DFT results

ScCp2Cl adsorbed on Al/Sc-terminated Al3Sc(111) precovered with 6.9 Cl per nm², 2.03 nm² cell | rev-vdW-DF2 (remark: an adsorbed state may be short-lived) | nearest-neighbour Cl_ads–Sc_surf distance 2.58 Å | length of the longest Sc-C bond within the adsorbed species 2.46 Å | intramolecular C–C bond length of the adsorbed species 1.42 Å | Sc-Cl bond length of the adsorbed species 2.46 Å